Calculated properties

With r2SCAN-D4/SMD//B3LYP-D4, we obtain for the aqueous cleavage of the Si-Si bond of Si(AsH2)(SiH3)(OH)-SiH3 (a cluster model of silicon with arsenic) by OH⁻ (with 3 extra explicit water molecules and 1 M etchant, via an associative route) (remark: this method missed its lab check) a Gibbs free energy of activation ΔG‡ at 25 °C for the greatest climb from the reactants or any previously reached minimum of 56.2 kJ/mol and a lg(k/s⁻¹) per bond from Eyring theory at 25 °C and c(etchant) = 1 mol/L of 2.9. Calculations on the aqueous cleavage of the Ge-O bond of Ge(OH)3-OH by HCl (3 further explicit waters, etchant at 1 mol/L, its parts already together, associative path) with ωB97M-V/C-PCM//B3LYP-D4 (remark: this method missed its lab check) yield a Gibbs free energy of activation ΔG‡ at 25 °C for the greatest climb from the reactants or any previously reached minimum of 20.2 kJ/mol and a decadic logarithm of the Eyring–Polanyi rate per bond in s⁻¹ at 25 °C with the pre-formed etchant complex at 1 mol dm⁻³ of 9.3. Calculations on the aqueous cleavage of the Sn-O bond of Sn(OH)3-OIn(OH)2(H2O) (a cluster model of an oxide of In, Ga, Zn or Sn, such as IGZO or ITO) by water (3 further explicit waters, in pure water, hydrolysis) with LC-ωPBE-D3(BJ)/SMD//B3LYP-D4 (remark: this method missed its lab check; the metal has fewer neighbors than in many solids, so may react far more easily than its film; the metal may hold too few waters; ωB97M-V's barriers on metals are below measured ones; forms with a further bridge, which can be much lower, were left out) yield a Gibbs free energy of activation ΔG‡ at 25 °C for the greatest climb from the reactants or any previously reached minimum of 50.2 kJ/mol and a log10 of the pseudo-first-order Eyring rate constant per bond in s⁻¹ at 25 °C in pure water of 4.0. With LC-ωPBE-D3(BJ)/SMD//B3LYP-D4, we obtain for the oxidation of the Ge-Sn bond in the GeSn cluster model GeF3-SnH3 by aqueous peracetic acid (extra explicit H2O: 3, etchant: 1 mol/L, path: alternative to lowest found, mechanism: multistep oxidation) (remark: this method missed its lab check; rough, as a constrained structure stands in for a saddle) a Gibbs free energy of activation ΔG‡ at 25 °C for the greatest climb from the reactants or any previously reached minimum of 113.2 kJ/mol.